r2SCAN+U+rVV10 predicts that W2HCl5 (Cm, #8) has an incompressibility of 21 GPa.
r2SCAN+rVV10 gives Li2ZnSnTe4 (I-4) an incompressibility of 29 GPa.
r2SCAN predicts that Na3Zr4Se7 (C2/m, #12) has an incompressibility of 64 GPa.
r2SCAN+U predicts that SrFe2O4 (P2_1, #4) has an incompressibility of 62 GPa.
r2SCAN+U predicts that IrVO4 (C2/m, #12) has an incompressibility of 193 GPa.
r2SCAN+rVV10 gives Ag2Mg2CdTe4 (C2/m, #12) an incompressibility of 49 GPa.
r2SCAN gives MgB2C (Amm2, #38) an incompressibility of 161 GPa.
r2SCAN+rVV10 gives ordered Hf0.5Zr0.5Cl4 (I-4m2, #119) an incompressibility of 55 GPa.
r2SCAN gives BaLaAg2O4 (P4/mmm) an incompressibility of 106 GPa.
r2SCAN predicts that magnesium peroxide (MgO2) (I4/mcm, #140) has an incompressibility of 159 GPa.
r2SCAN+rVV10 predicts that BeZn2SnP2Te2 (P-4m2, #115) has an incompressibility of 66 GPa.
r2SCAN predicts that Cu4SiS5 (I-4, #82) has an incompressibility of 89 GPa.
r2SCAN gives NiCuAl4 (P4/mmm, #123) an incompressibility of 113 GPa.
r2SCAN gives Cu2MgSiSe4 (Pmn21) an incompressibility of 65 GPa.
r2SCAN gives Ti2SiN (R-3m, #166) an incompressibility of 181 GPa.
r2SCAN predicts that Tc7H (R-3, #148) has an incompressibility of 316 GPa.